DFT results

## YAu$_4$Zn$_2$Al intermetallic (R$\bar{3}$m)
r2SCAN results
C$_{11}$: 188 GPa
C$_{12}$: 98.5 GPa
C$_{13}$: 86.2 GPa
C$_{33}$: 111 GPa
C$_{44}$: 29.0 GPa
C$_{14}$: -13.0 GPa

## C17H16Cl2N2 (P-1)
r²SCAN+rVV10 results
shortest C–H distance: 1.08 angstrom
shortest C–N distance: 1.27 angstrom
C–C nearest-neighbor distance: 1.38 angstrom
shortest C–Cl distance: 1.74 angstrom

## MgMnSe2 (P4/mmm)
r²SCAN shifted to the HSE06 gap results
n$_{⊥c}$ (λ = 589 nm): 2.82
refractive index along the c axis at 589 nm: 2.81

## CsK$_2$LaV$_2$O$_8$ (P2$_1$/m)
r2SCAN results
CBM effective mass: 18.00 m_0